monoclinic HfO2 in P21/c, Y on Hf's site next to Zr on Hf's site, charge 0, spin 1/2, about C1 symmetry, nucleus: Zr with 7 O at 1.99 to 2.26 Å, part of the defect, 3.72 Å from the atom with the most spin; PBEsol on HSE06 geometries; net spin on the atom (in its Voronoi cell): -0.002 electrons